Calculations on monoclinic Al2InScN4 in P2/m with GGA-PBEsol (remark: without LO-TO splitting) yield a highest-frequency Γ mode without LO–TO splitting of 658 cm⁻¹. Calculations on tetragonal TlCs4Cl5 in I4 ([100] axis strained uniaxially by +1.2%) with r²SCAN yield a calculated smallest valence-to-conduction band gap at the same k-point of 4.704 eV. With WC, we obtain for layered hexagonal MoMgN2 a calculated smallest valence-to-conduction band gap at the same k-point of 1.653 eV. Calculations on W2IrPt in Cmmm with PET-MAD-S 1.6 (machine-learned potential) (remark: without LO-TO splitting) yield a highest-frequency Γ mode without LO–TO splitting of 191 cm⁻¹.